First-principles data

At the G0W0+BSE level, C11H17NO3 [P1] shows a lowest direct exciton binding energy of 2.257 eV, a lowest optically allowed excitonic transition energy of 5.965 eV and a 589 nm refractive index with excitonic contributions included of 1.583.